First-principles data

According to DFT-PBEsol, an ordered alloy with Pd on 1 of 16 Mo sites in Mo (Im-3m) (neutral Mo15Pd cell of symmetry Pm-3m) has a mean lattice parameter ⟨a⟩ (host-cell basis) of 3.129 Å.
At the optB86b-vdW level, a bilayer of WSiGeN4 (N-Si-N-W-N-Ge-N from the bottom) on WSi2N4 in AbBcBbA AbBcBbA stacking (stacking sequence read from the bottom up, capital letters denote anions, lattice-matched by strain) (remark: not checked against measurements) shows a stacking energy relative to AbBcBbA BcCaCcB of 62.01 meV per unit cell, an interlayer separation measured between the facing planes of atoms of 3.480 Å and a Δφ (electrostatic potential in vacuum, above minus below) of -542.3 mV.